Computed values

O_i in a-Ga-Zn-O (Ga:Zn = 5:1), site that forms a peroxide in charge state 0, with one O bonded to Ga at 2.00 Å and Zn at 2.32 Å and the other to Ga at 1.89 and 1.93 Å
functional: DFT-HSE06
remark: a learned potential made the glass; not checked against measurements, and a related check on crystals missed; a single hole may be bound too weakly; one site in one model
transition level ε(−/0) measured down from the CBM: 1.12 eV
transition level ε(2−/−) measured down from the CBM: 2.28 eV
transition level ε(−/0) measured from the VBM: 2.21 eV
transition level ε(2−/−) measured from the VBM: 1.04 eV

an O vacancy in amorphous InGaZnO4 (cooled at 270 K/ps), 168-atom sample no. 4
functional: HSE06 (relaxed in HSE06)
remark: a learned potential made the glass; not checked against measurements; the RPA puts such levels lower in energy
thermodynamic (+2/0) level measured downwards from the conduction band minimum, with the site optimized separately for each charge state: -0.36 eV

Cl_O defect in a-In-Ga-O (In/Ga = 3/1), at an O position whose bonds measured 1.84 and 1.98 Å to Ga and 2.24 and 2.43 Å to In before the defect was created
functional: HISS
remark: a learned potential made the glass; not checked against measurements; one site in one model; includes a lasting rearrangement of the glass
transition level ε(−/+) measured down from the CBM: -0.24 eV

interstitial H in amorphous In-Ga-Zn oxide (In:Ga:Zn = 1:2:1), 171-atom sample no. 1
functional: DFT-r2SCAN
remark: a learned potential made the glass; not checked against measurements; the RPA puts such levels lower in energy
charge transition level ε(+1/-1) below the CBM using the lowest-energy site of each charge state (-1 state restricted to the hydride): -0.81 eV
thermodynamic (+1/-1) level measured downwards from the conduction band minimum, with the site optimized separately for each charge state: -0.77 eV

interstitial oxygen in amorphous indium gallium zinc oxide (In:Ga:Zn = 2:3:1), at a site where it rests at charge 0 as a peroxide ion, with O bonded to Ga at 1.91 Å, In at 2.13 Å, and O bonded to Zn at 2.05 Å, In at 2.25 Å, In at 2.62 Å
functional: HSE06 (relaxed in HSE06)
remark: a learned potential made the glass; not checked against measurements, and a related check on crystals missed; the RPA puts such levels lower in energy; one site in one model
transition level ε(2−/0) measured down from the CBM: 1.08 eV

O_i in a-In-Ga-O (In:Ga = 2:1), at a site where it rests at charge 0 as a peroxide ion, with O bonded to Ga at 2.14 Å, In at 2.24 Å, In at 2.44 Å, and O bonded to Ga at 2.05 Å, In at 2.23 Å, In at 2.40 Å, In at 2.63 Å
functional: DD-PBE0
remark: a learned potential made the glass; not checked against measurements, and a related check on crystals missed; one site in one model
transition level ε(2−/0) measured down from the CBM: 1.55 eV
transition level ε(2−/0) measured from the VBM: 1.74 eV

vacant O site in amorphous In2O3, N = 180 atoms, sample 7
functional: DFT-r2SCAN
remark: a learned potential made the glass; not checked against measurements; the RPA puts such levels lower in energy
thermodynamic (+2/0) level measured downwards from the conduction band minimum, with the site optimized separately for each charge state: -0.51 eV

nitrogen-on-oxygen substitutional defect in amorphous indium-gallium-zinc oxide (In:Ga:Zn molar ratio of 4:1:1), O site, first-shell In at 2.14, 2.18, 2.24 and 2.40 Å in the undefected cell
functional: HSE06 (relaxed in HSE06)
remark: a learned potential made the glass; not checked against measurements, and a related check on crystals missed; the RPA puts such levels lower in energy; one site in one model
transition level ε(−/+) measured down from the CBM: 0.63 eV

N on O's site in amorphous In-Ga-Zn oxide (In:Ga:Zn = 2:1:1), at an O site originally bonded to In at 2.10 Å, In at 2.17 Å, In at 2.19 Å, In at 2.38 Å
functional: HISS
remark: a learned potential made the glass; not checked against measurements, and a related check on crystals missed; one site in one model; includes a lasting rearrangement of the glass
transition level ε(−/+) measured down from the CBM: 1.43 eV
transition level ε(−/+) measured from the VBM: 1.94 eV

N on O's site in amorphous In-Ga oxide (In:Ga = 1:1), at an O site originally bonded to Ga at 1.90 Å, Ga at 1.92 Å, In at 2.24 Å
functional: DFT-HSE06
remark: a learned potential made the glass; not checked against measurements, and a related check on crystals missed; the RPA puts such levels lower in energy; one site in one model; may include the glass's own relaxation; includes a lasting rearrangement of the glass
transition level ε(−/+) measured down from the CBM: 0.72 eV

oxygen vacancy in amorphous In–Ga–Zn–O (In:Ga:Zn = 1:4:1), averaged across sites
functional: DD-PBE0
remark: a learned potential made the glass; not checked against measurements; some of its traps are shallow in r2SCAN, and may ionise in a larger cell
transition level ε(0/2+) measured down from the CBM: 0.65 eV
(+2/0) charge transition level below the conduction band minimum, after any downhill hop in each charge state: 0.60 eV
(+2/0) level depth below EC, both charge states fixed at one site: 0.80 eV

interstitial O in amorphous In-Ga-Zn oxide (In:Ga:Zn = 10:1:1), mean over sites
functional: HSE06 (relaxed in HSE06)
remark: a learned potential made the glass; not checked against measurements, and a related check on crystals missed; the RPA puts such levels lower in energy
transition level ε(2−/0) measured down from the CBM: 0.62 eV

Cl_O defect in a-In-Zn-O (In/Zn = 1/1), O site with Zn–O = 1.95 Å and In–O = 2.05, 2.11 Å before defect formation
functional: HISS
remark: a learned potential made the glass; not checked against measurements; one site in one model; includes a lasting rearrangement of the glass
transition level ε(−/+) measured down from the CBM: -0.93 eV

H_i in a-In-Zn-O (In:Zn = 1:2), N = 156 atoms, sample 3
functional: DFT-r2SCAN
remark: a learned potential made the glass; not checked against measurements; the RPA puts such levels lower in energy; the trap may ionise in a larger cell
thermodynamic (+1/-1) level measured downwards from the conduction band minimum, with the site optimized separately for each charge state: -0.90 eV

N_O defect in a-Ga-Zn-O (Ga/Zn = 2/1), at an O position whose bonds measured 1.85 and 1.92 Å to Ga and 2.20 and 2.24 Å to Zn before the defect was created
functional: DD-PBE0
remark: a learned potential made the glass; not checked against measurements, and a related check on crystals missed; a single hole may be bound too weakly; one site in one model; may include the glass's own relaxation
transition level ε(0/+) measured down from the CBM: 2.19 eV
transition level ε(−/0) measured down from the CBM: 1.90 eV
transition level ε(0/+) measured from the VBM: 2.43 eV
transition level ε(−/0) measured from the VBM: 2.72 eV

tin adatom on free-standing monolayer hexagonal BN
functional: r²SCAN+rVV10
remark: the conduction band edge is a weakly bound state; such values missed their lab check
transition level ε(+/2+) measured down from the CBM: 6.96 eV
transition level ε(0/+) measured down from the CBM: 4.44 eV
transition level ε(−/0) measured down from the CBM: 0.89 eV

O_i in a-Ga-Zn-O (Ga:Zn = 1:5), at a site where it rests at charge 0 as a peroxide ion, with O bonded to Ga at 1.93 Å, Zn at 2.03 Å, Zn at 2.18 Å, and O bonded to Zn at 2.07 Å, Ga at 2.25 Å
functional: HISS
remark: a learned potential made the glass; not checked against measurements, and a related check on crystals missed; one site in one model
transition level ε(2−/0) measured down from the CBM: 1.60 eV
transition level ε(2−/0) measured from the VBM: 1.80 eV

O-site N dopant in a-Ga2O3, on a threefold-coordinated O site with Ga neighbors at 1.90, 1.90 and 1.98 Å in the pristine host
functional: DD-PBE0
remark: a learned potential made the glass; not checked against measurements, and a related check on crystals missed; one site in one model
transition level ε(−/+) measured down from the CBM: 2.47 eV
transition level ε(−/+) measured from the VBM: 2.51 eV

fluorine-on-oxygen substitutional defect in amorphous indium-gallium-zinc oxide (In:Ga:Zn molar ratio of 3:2:1), at an O site originally bonded to Ga at 1.88 Å, Zn at 2.15 Å, In at 2.17 Å, Ga at 2.25 Å
functional: HSE06 (relaxed in HSE06)
remark: a learned potential made the glass; not checked against measurements; one site in one model
transition level ε(−/+) measured down from the CBM: -0.37 eV

O_i in a-In-Ga-O (In:Ga = 1:2), site that forms a peroxide in charge state 0, with one O bonded to Ga at 2.00 Å and In at 2.27 Å and the other to Ga at 1.91 and 2.02 Å
functional: HISS
remark: a learned potential made the glass; not checked against measurements, and a related check on crystals missed; a single hole may be bound too weakly; one site in one model
transition level ε(−/0) measured down from the CBM: 1.44 eV
transition level ε(2−/−) measured down from the CBM: 1.57 eV
transition level ε(−/0) measured from the VBM: 2.57 eV
transition level ε(2−/−) measured from the VBM: 2.43 eV

single O2 molecule in an interstitial position in amorphous 5:1 In-Zn oxide, at a site beside a void where it rests at charge 0 as a triplet O2 molecule, with O bonded to In at 2.64 Å, and O bonded to In at 2.47 Å
functional: HISS
remark: a learned potential made the glass; not checked against measurements, and a related check on crystals missed; one site in one model; includes a lasting rearrangement of the glass
transition level ε(2−/0) measured down from the CBM: 0.68 eV
transition level ε(2−/−) measured down from the CBM: 0.24 eV

peroxo defect of charge +2 arising from hole self-trapping in noncrystalline Ga-Zn oxide (Ga:Zn molar ratio 1:2), on atoms at most a few Å from an O site at the VB maximum, starting Zn–O bond distances 1.81/1.89/1.89 Å
functional: DFT-r2SCAN
remark: a learned potential made the glass; not checked against measurements, and a related check on crystals missed; a single hole may be bound too weakly; one site in one model; includes a lasting rearrangement of the glass; a lower form of another sort isn't counted
transition level ε(+/2+) measured down from the CBM: 1.49 eV
transition level ε(+/2+) measured from the VBM: 0.05 eV

Cl on O's site in amorphous In-Ga-Zn oxide (In:Ga:Zn = 2:1:2), at an O site originally bonded to Zn at 2.01 Å, In at 2.08 Å, In at 2.19 Å, In at 2.24 Å
functional: HSE06 (relaxed in HSE06)
remark: a learned potential made the glass; not checked against measurements; one site in one model; the ion has left its site, so it's more like an interstitial near a neutral vacancy
transition level ε(−/+) measured down from the CBM: -0.44 eV

N_O defect in a-Ga-Zn-O (Ga/Zn = 1/1), at an O position whose bonds measured 1.92 and 1.96 Å to Ga and 2.00 and 2.21 Å to Zn before the defect was created
functional: HISS
remark: a learned potential made the glass; not checked against measurements, and a related check on crystals missed; a single hole may be bound too weakly; one site in one model
transition level ε(0/+) measured down from the CBM: 2.43 eV
transition level ε(−/0) measured down from the CBM: 2.11 eV
transition level ε(0/+) measured from the VBM: 1.43 eV
transition level ε(−/0) measured from the VBM: 1.76 eV

N_O defect in a-In-Zn-O (In/Zn = 1/3), O site, first-shell Zn at 1.96, 1.96, 2.00 and 2.05 Å in the undefected cell
functional: HISS
remark: a learned potential made the glass; not checked against measurements, and a related check on crystals missed; a single hole may be bound too weakly; one site in one model
transition level ε(0/+) measured down from the CBM: 1.63 eV
transition level ε(−/0) measured down from the CBM: 1.19 eV
transition level ε(0/+) measured from the VBM: 1.39 eV
transition level ε(−/0) measured from the VBM: 1.83 eV

F on O's site in amorphous In-Ga-Zn oxide (In:Ga:Zn = 4:2:3), at an O site originally bonded to Ga at 1.83 Å, Zn at 2.03 Å, In at 2.18 Å
functional: HSE06 (relaxed in HSE06)
remark: a learned potential made the glass; not checked against measurements; one site in one model
transition level ε(−/+) measured down from the CBM: -1.04 eV

interstitial O in amorphous In-Ga-Zn oxide (In:Ga:Zn = 1:1:4), at a site where it rests at charge 0 as a peroxide ion, with O bonded to Zn at 2.03 Å, Zn at 2.10 Å, Zn at 2.11 Å, and O bonded to Zn at 1.96 Å, In at 2.26 Å
functional: HSE06 (relaxed in HSE06)
remark: a learned potential made the glass; not checked against measurements, and a related check on crystals missed; the RPA puts such levels lower in energy; one site in one model
transition level ε(2−/0) measured down from the CBM: 0.78 eV

Cl on O's site in amorphous In-Ga-Zn oxide (In:Ga:Zn = 5:1:3), at an O site originally bonded to Ga at 1.88 Å, In at 2.16 Å, In at 2.18 Å, In at 2.23 Å
functional: DFT-HSE06
remark: a learned potential made the glass; not checked against measurements; one site in one model
transition level ε(−/+) measured down from the CBM: -0.93 eV

O_i in a-In-Ga-O (In:Ga = 1:5), at a site where it rests at charge 0 as a peroxide ion, with O bonded to Ga at 1.88 Å, In at 2.13 Å, and O bonded to Ga at 1.86 Å
functional: HISS
remark: a learned potential made the glass; not checked against measurements, and a related check on crystals missed; a single hole may be bound too weakly; one site in one model
transition level ε(−/0) measured down from the CBM: 1.28 eV
transition level ε(−/0) measured from the VBM: 2.84 eV